r2SCAN gives an added chlorine atom in amorphous W4N (in one cell, at the highest saddle of the easiest endless path, with nearby atoms W 2.29, W 2.33, W 2.37, N 2.58, W 2.58, W 2.83, W 2.90 Å away, without zero-point energy) (remark: not checked against measurements; for H in metallic glasses such barriers are mostly above the measured ones; a learned potential made the glass) an activation energy Q_p for permeation from gaseous Cl2 on a per-atom basis of 3.19 eV and a diffusion activation energy E_D of 2.87 eV.

HSE06 predicts that a Ga–Ga defect pair (Ga_In–Ga_In) in cubic diindium trioxide (charge +1, spin 1/2, on the In site with 6 O at a mean 2.18 Å and the In site with 6 O at a mean 2.19 Å, about C1 symmetry, nucleus: O with 1 Ga at 2.08 Å and 2 In at 2.19 to 2.31 Å, with the most spin) has an integrated p spin density inside the atomic PAW sphere of 0.677 electrons.